First-principles data

* PbMnCl4 in No. 141: r²SCAN+U+rVV10 closest Mn–Cl contact distance 2.35 Å, closest Pb–Cl contact distance 2.92 Å